Simulation summary

TaCu₃TeS₃ (space group R3m, no. 160) by r²SCAN -> shortest Ta–S bond length 2.30 angstrom, shortest Cu–S bond length 2.33 angstrom, shortest Cu–Te bond length 2.63 angstrom
CrMn₅O₈ (space group C2/m, no. 12) by r2SCAN+U -> shortest Mn–O bond length 1.93 angstrom, shortest Cr–O bond length 1.99 angstrom
Au₃Cs₅H (space group I4/mcm, no. 140) by r²SCAN -> smallest gold–gold separation d_min 2.87 angstrom, shortest Cs–H bond length 2.91 angstrom, shortest Cs–Au bond length 3.71 angstrom
Ca₁₁Si₄O₁₈S (space group I4/mmm, no. 139) by r²SCAN -> shortest Si–O bond length 1.63 angstrom, shortest Ca–O bond length 2.21 angstrom, shortest Ca–S bond length 3.14 angstrom
CrCaLiF₆ (space group P3̄1c, no. 163) by r2SCAN+U -> shortest Cr–F bond length 1.91 angstrom, shortest Li–F bond length 2.01 angstrom, shortest Ca–F bond length 2.27 angstrom
ZrSr₂GeO₆ (space group Fm3̄m, no. 225) by r²SCAN -> shortest Ge–O bond length 1.89 angstrom, shortest Zr–O bond length 2.07 angstrom, shortest Sr–O bond length 2.80 angstrom
PuPt3 (space group Pm-3m) by r²SCAN -> shortest Pu–Pt bond length 2.93 angstrom
V₂SnBaO₈ (space group C2/m, no. 12) by r²SCAN -> shortest V–O bond length 1.65 angstrom, shortest Sn–O bond length 2.03 angstrom, shortest Ba–O bond length 2.75 angstrom
Ba4TeSe2S (space group Imma) by r2SCAN+rVV10 -> shortest Ba–Se bond length 3.27 angstrom, shortest Ba–S bond length 3.29 angstrom, shortest Ba–Te bond length 3.40 angstrom
ScZr2N3 (space group Immm) by r²SCAN -> shortest Sc–N bond length 2.26 angstrom, shortest Zr–N bond length 2.26 angstrom
CsNaTe (space group P4/nmm) by r2SCAN+rVV10 -> shortest Na–Te bond length 3.14 angstrom, shortest Cs–Te bond length 3.87 angstrom
Ga₂CaP₂ (space group P6₃/mmc, no. 194) by r²SCAN -> shortest Ga–P bond length 2.43 angstrom, shortest Ca–P bond length 2.92 angstrom